Simulation summary

Task: estimate the transition-state theory on RPBE//r2SCAN+rVV10 result for the reaction O-SiH2I* + N2O → O-SiHI(OH)* + N2 (oxidant's insertion; following O-H* + SiH2I2 → O-SiH2I* + HI; the grafted Si is bonded to one O of the surface) on α-cristobalite SiO₂(101) surface with 4.9 single silanol groups/nm² (1.63 nm² cell) (remark: not checked against measurements).
Answer: decadic logarithm of the rate of passage over the barrier (s⁻¹ per empty site) starting from gas at 1 Torr and 100 °C -22.4, decadic logarithm of the rate of passage over the barrier (s⁻¹ per empty site) starting from gas at 1 Torr and 200 °C -17.0, decadic logarithm of the rate of passage over the barrier (s⁻¹ per empty site) starting from gas at 1 Torr and 300 °C -13.4 and decadic logarithm of the rate of passage over the barrier (s⁻¹ per empty site) starting from gas at 1 Torr and 400 °C -10.9